rev-vdW-DF2 gives Ru(C2H5)Cp(CO)2 adsorbed on Ru(10-15) precovered with 5.9 O per nm² (1.69 nm² cell) (remark: the layer rearranges into a higher form than its reference, and a lower one may exist; the search may have missed a lower arrangement of the layer) a shortest bond from adsorbate Ru to surface Ru of 2.70 Å, a shortest bond from adsorbate C to surface Ru of 2.10 Å, a shortest bond from adsorbate O to surface Ru of 2.18 Å, a longest Ru-C bond length within the adsorbate of 2.30 Å, a longest C-C bond length within the adsorbate of 1.52 Å and a longest C-O bond length within the adsorbate of 1.24 Å.